Simulation summary

Task: estimate the DSH result for Br substituting for S (site 3 of 4) in TiSn3S8 [P-3m1] (1 in 24).
Answer: calculated largest energy gap near the Fermi level 1.187 eV and calculated occupied-unoccupied gap 0.000 eV

Q: What does PBEsol0 give for Br substituting for Cl (2-fold site) in KMnCl3 [I4/mcm] (1 in 24)?
A: The calculated largest energy gap near the Fermi level is 5.864 eV, the calculated occupied-unoccupied gap is 5.864 eV, the net spin magnetization integrated over the cell is 0.000 Bohr magnetons and the maximum site-projected spin moment is 4.531 Bohr magnetons.

Q: What does HSE give for a sulfur atom occupying an oxygen lattice site (5-fold site) in layered perovskite NaLaTiO4 (S doping level: 6.25%)?
A: The calculated largest energy gap near the Fermi level is 3.638 eV and the calculated occupied-unoccupied gap is 3.638 eV.

Task: estimate the GW (G0W0 from r²SCAN) result for a neutral I vacancy in Ba2CN2BrI [Cm] (28-atom cell).
Answer: calculated largest energy gap near the Fermi level 2.582 eV and calculated occupied-unoccupied gap 1.802 eV